1. LuB (space group R-3m): r²SCAN+rVV10 shear modulus 61 GPa, tensile modulus 153 GPa
2. TaGeAs (space group P4/nmm): PBEsol shear modulus 101 GPa, tensile modulus 251 GPa
3. Bi$_7$Pt$_{10}$O$_{24}$ (space group P1): r2SCAN shear modulus 48 GPa, tensile modulus 128 GPa
4. Zn2Mo3O8 (space group P63mc): r²SCAN+U shear modulus 75 GPa, tensile modulus 199 GPa
5. YWN3 (space group C2/c): r2SCAN shear modulus 47 GPa, tensile modulus 117 GPa
6. Pr$_4$BiPdTe$_3$ (space group R3m): r²SCAN+rVV10 shear modulus 25 GPa, tensile modulus 67 GPa
7. Ta$_2$Zn$_3$Al$_{14}$Si (space group P4/mmm): r2SCAN shear modulus 53 GPa, tensile modulus 137 GPa
8. ordered Mg$_{0.5}$Cd$_{0.5}$ (space group Pm$\bar{3}$m): r2SCAN shear modulus 10 GPa, tensile modulus 29 GPa
9. NaSbSeS (space group Cc): r²SCAN+rVV10 shear modulus 12 GPa, tensile modulus 30.2 GPa
10. CuCrSnS$_3$ (space group Pnma): r²SCAN+rVV10 shear modulus 33 GPa, tensile modulus 81 GPa
11. NaCuO$_2$ (space group C2/m): r²SCAN+U shear modulus 38 GPa, tensile modulus 97 GPa
12. La$_2$Hf$_2$O$_7$ pyrochlore: r2SCAN shear modulus 95 GPa, tensile modulus 241 GPa
13. LiAlGeSi$_6$As$_2$ (space group P3m1): r2SCAN shear modulus 38 GPa, tensile modulus 94 GPa
14. Ca$_2$AgNi$_2$V$_2$O$_8$(AsO$_4$) (space group P2$_1$/c): r²SCAN+U shear modulus 43 GPa, tensile modulus 114 GPa
15. Th$_5$As$_4$Se (space group I4/m): PBEsol shear modulus 45 GPa, tensile modulus 119 GPa
16. La$_3$Ru$_8$B$_6$ (space group Fmmm): r2SCAN shear modulus 74 GPa, tensile modulus 197 GPa
17. Tl$_4$Ge$_8$S$_3$ (space group P$\bar{3}$m1): r²SCAN+rVV10 shear modulus 23 GPa, tensile modulus 58 GPa
18. KTlGa2Te3 (space group C2/m): r²SCAN+rVV10 shear modulus 12 GPa, tensile modulus 31 GPa
19. ZrTaB$_4$ (space group P6/mmm): r2SCAN shear modulus 229 GPa, tensile modulus 539 GPa
20. Nb$_2$VC$_2$ (space group C2/m): r2SCAN shear modulus 139 GPa, tensile modulus 347 GPa
21. SnWO$_4$ (space group P$\bar{1}$): r²SCAN+rVV10 shear modulus 26 GPa, tensile modulus 65 GPa
22. Sc$_3$As$_2$Te (space group P6$_3$/mmc): r2SCAN shear modulus 56 GPa, tensile modulus 138 GPa
23. Ga$_2$TaO$_3$ (space group P$\bar{3}$1m): r²SCAN+rVV10 shear modulus 40 GPa, tensile modulus 104 GPa
24. CuTi2O5 (space group C2/c): r²SCAN+U shear modulus 68 GPa, tensile modulus 180 GPa